Compound & Space group & Functional & Result \\
\hline
C$_{8}$H$_{10}$Br$_{3}$Cu$_{2}$NO$_{2}$ & P$\bar{1}$ & r2SCAN+rVV10 & atomic volume 12 Å³/atom \\
rubidium nickel selenide RbNi$_{2}$Se$_{3}$ & R$\bar{3}$m & r2SCAN+SOC & SOC-corrected r2SCAN band gap 0.48 eV \\
NiPd2B & Pmma & DFT (r2SCAN) & V$_{zz}$(Ni) -4.23 ×10²¹ V/m²; asymmetry parameter of the electric field gradient at Ni 0.41; magnitude of the Ni quadrupole coupling constant 16.6 MHz; highest ν$_{NQR}$(Ni) 8.50 MHz; V$_{zz}$(B) 0.50 ×10²¹ V/m²; asymmetry parameter of the electric field gradient at B 0.86 \\
tantalum niobium vanadium oxide TaNbVO$_{6}$ & P$\bar{3}$1c & hybrid DFT (HSE06) & max abs(m) in V atomic spheres 2.05 μB \\
Ca$_{3}$ScMg$_{4}$ intermetallic & P4/mmm & DFT (r2SCAN) & bandwidth of hyperbolic dispersion 0.00 eV; mean imaginary part of the interband dielectric function from 800 to 2500 nm 19 \\
ZrTiIr intermetallic & Pnma & DFT (r2SCAN) & total DOS at the Fermi energy calculated with SOC 0.68 per eV per atom; cohesive energy including spin-orbit coupling 6.36 eV atom⁻¹ \\
AcBrClF & R3m & r2SCAN+rVV10 & Ac 6d orbital occupancy per atom 1.0; VBM-referenced center of mass of the occupied Ac 6d partial DOS -2.45 eV; Ac 5f orbital occupancy per atom 0.4; VBM-referenced center of mass of the occupied Ac 5f partial DOS -2.10 eV; Br 4p orbital occupancy per atom 5.3; VBM-referenced center of mass of the occupied Br 4p partial DOS -0.76 eV \\
F6RhY & #148 & DFT (r2SCAN) & formation energy relative to the convex hull 67 meV atom⁻¹; cohesive energy of the solid 4.94 eV atom⁻¹; density ρ 4.33 g/cc \\
TiPdPt6 & P4/mmm & DFT (r2SCAN) & G 93.1 GPa; Young's modulus E 249 GPa; Poisson's coefficient ν 0.34; density ρ 18.2 g/cc; B 254 GPa; elastic anisotropy (universal index) 0.28 \\
La$_{2}$PdSn intermetallic & Amm2 & DFT (r2SCAN) & density of states at the Fermi level 0.41 per eV per atom \\
β-FeB & Pnma & DFT (r2SCAN) & real part of the relative permittivity at 633 nm -0.07; optical dielectric constant (imaginary part, 633 nm) 23 \\
CaGeO$_{3}$ & P$\bar{1}$ & r2SCAN+SOC & spin-orbit-induced spin splitting in the valence band 0.00 meV; valence-band spin-splitting coefficient α 0.00 eV Å; spin-orbit-induced spin splitting in the conduction band 0.00 meV; spin-splitting parameter α of the conduction band 0.00 eV Å \\